According to PET-MAD-S 1.6 (machine-learned potential), the (11-20) surface plane of Pd5Ir (space group P-6m2, No. 187) (8.2 Å film) has a surface energy of 1.85 J/m2.
According to DFT (LDA), the (110) surface plane of NiTi2 (space group I4/mmm, No. 139) (12.6 Å film) (remark: doubtful: it includes the strain energy of another functional's geometry) has a surface energy of 2.31 J/m2.
At the DFT-r2SCAN level, the (100) surface plane of Hg2MgS3 (space group Cmc21, No. 36) (6.1 Å film) shows a surface energy of 0.25 J/m2.
According to DFT-PBEsol, the (010) surface plane of Ba2GeNAs (space group P21/m, No. 11) (10.4 Å film) has a surface energy of 0.48 J/m2.
At the rev-vdW-DF2 level, the (11-20) surface plane of Hf4C2AsTe (space group P-6m2, No. 187) (8.6 Å film) (remark: doubtful: it includes the strain energy of another functional's geometry) shows a surface energy of 2.07 J/m2.
At the MACE-MPA-0 (machine-learned potential) level, the (100) surface of AlSiP3 (space group Pnma) (8.8 Å film) (remark: doubtful: the cells may differ in a second way, such as a distortion that only some of them made, so their differences needn't come from the stated change) shows a surface energy of 0.51 J/m2.
According to DFT-r2SCAN, the (100) surface plane of NiRhYB2C (space group I-4m2, No. 119) (3.6 Å film) has a surface energy of 2.26 J/m2.
According to DFT-r2SCAN, the (010) surface of Rb2CaZn2Se4 (space group C2/m) (6.2 Å film) has a surface energy of 0.58 J/m2.
According to PET-OMat-S (machine-learned potential), the (101) surface of Ni8Sb (space group I4/mmm) (12.9 Å film) has a surface energy of 1.96 J/m2.
At the DFT-PBEsol level, the (001) surface plane of IrSrO4 (space group C2/c, No. 15) (5.1 Å film) shows a surface energy of 0.67 J/m2.
According to DFT-r2SCAN, the (110) surface of RbPS3 (space group Immm) (10.7 Å film) has a surface energy of 0.09 J/m2.
At the vdW-DF3-opt1 level, the (11-20) surface plane of Au3Sr (space group R-3m, No. 166) (9.3 Å film) (remark: doubtful: it includes the strain energy of another functional's geometry) shows a surface energy of 0.89 J/m2.
At the MS-PBEl level, the (110) surface of LaRhP (space group I41md) (5.8 Å film) (remark: doubtful: it includes the strain energy of another functional's geometry) shows a surface energy of 1.07 J/m2.
According to PET-OMat-S (machine-learned potential), the (11-20) surface plane of NiCoV2Si2 (space group R-3m, No. 166) (3.8 Å film) has a surface energy of 1.89 J/m2.
At the MS0 level, the (110) surface of Nb2Ru3Al (space group P4/mmm) (6.6 Å film) (remark: doubtful: it includes the strain energy of another functional's geometry) shows a surface energy of 2.39 J/m2.
At the TM level, the (100) surface of CsAuS (space group Cmcm) (10.4 Å film) shows a surface energy of 0.22 J/m2.